Crystal; Symmetry; Case; Theory; Remark; Result
HfZr4Ag; P4/mmm; -; PET-MAD-S 1.6 (machine-learned potential); -; volume 22.2 Å³ per atom
Ca2YS3; P-3m1; -3% uniaxial strain along [0001]; PET-OMat-S (machine-learned potential); -; volume 22.1 Å³ per atom
Pt3Si2; R-3m; -; DFT (r2SCAN); -; "density 13.14 g/cm³; mean distance to the nearest neighbour 2.459 Å; lattice constant a 5.403 Å; lattice constant c 19.24 Å; mean distance from the Pt site to its 11 nearest neighbours 2.723 Å"
Ti3C; Cmmm; -; DFT (r2SCAN); -; lowest optical phonon at the zone centre (negative if imaginary) 192.4 cm⁻¹
PdAuAgSn2; P3m1; -; DFT (PBEsol); -; volume 20.1 Å³ per atom
Zr3IrAu2Zn3; P-62m; at the lattice parameters of Zr3IrNi2Zn3; DFT (r2SCAN); -; computed band gap 0.00 eV
Mg2Cd5STe6; R3m; biaxially strained by +2.4% in the (0001) plane; hybrid DFT (HSE06); -; computed band gap 1.33 eV
CaH4Se2Br2; C2/m; -; MACE-MPA-0+D3(BJ) (machine-learned potential); -; formation energy -0.77 eV per atom
TiNbC2; P-6m2; -; DFT (PBEsol); -; resistivity at 300 K 15.5 μΩ cm
Ca2Fe4B4ON; Cmmm; -; optB88-vdW; -; net magnetic moment 0.40 μB per atom
ordered TiRhSb0.5As0.5; P-4m2; -; hybrid DFT (HSE06); -; volume 17.6 Å³ per atom
ZrTi3N4O2; Cm; -; DFT (LDA); -; hole mass (harmonic mean over directions) 0.350 m_e
ZnIn2GeN4; I-42m; -; hybrid DFT (HSE06); -; "lattice constant a 4.774 Å; lattice constant c 9.364 Å; density 6.592 g/cm³; mean distance to the nearest neighbour 1.967 Å"
CsKNb2O6; R3m; -; r2SCAN+D3(BJ)-ATM; doubtful: the cell and its end members may not have kept one structure; energy of mixing from KNbO3 and CsNbO3 in the R3m structure 27.04 meV/atom
Cs2WO2S2; C2/c; under biaxial strain of -2.25% in the (001) plane, other dimensions fixed; PET-OMat-S (machine-learned potential); -; "energy relative to the unstrained cell 3.304 meV/atom; mean in-plane stress, positive in tension -0.796 GPa"
KNa2PO3S; Cm; -; DFT (PBEsol); -; volume 16.4 Å³ per atom
CaIn3; Fm-3m; -; DFT (PBEsol); doubtful; "density of states within about 0.2 eV of the Fermi level 0.553 states/eV per atom; mean Fermi velocity 8.983 10⁵ m/s"
InGa2PSb2; P3m1; -; hybrid DFT (HSE06); -; density of states within about 0.2 eV of the Fermi level 0.047 states/eV per atom
Mo2SSe2Te; Pm; +2% biaxial strain in the (001) plane, other dimensions held; SevenNet-l3i5+D3(BJ) (machine-learned potential); -; "energy relative to the unstrained cell 9.882 meV/atom; mean in-plane stress, positive in tension 3.738 GPa"
W2NiAl3; R-3m; -; MS1; -; density of states within about 0.4 eV of the Fermi level 0.361 states/eV per atom
ordered ScSi0.5Ge0.5; Amm2; -; PET-OMAD-S (machine-learned potential); without LO-TO splitting; highest zone-center phonon frequency 340 cm⁻¹
Ta3Nb3As3Sb2P; C2; -; DFT (r2SCAN); -; "density 9.904 g/cm³; mean distance to the nearest neighbour 2.612 Å; lattice constant a 4.994 Å; lattice constant b 11.88 Å; lattice constant c 7.855 Å; β of the conventional cell 108.2 °"
Ga2SiTe; I-42d; +2% uniaxial strain along [001]; mTASK; -; computed band gap 1.60 eV
Co2NiGe2; R3m; -; AM05; doubtful: it includes the strain energy of another functional's geometry; formation energy -0.19 eV per atom